amorphous SiO2 with 4.1 F per nm² / r²SCAN+rVV10 (remark: one small patch, and a learned potential made the glass; the surface is metastable, as it has a lower form; a thin slab's edges, which may be those of its other face) / CBM vs. vacuum: -2.35 eV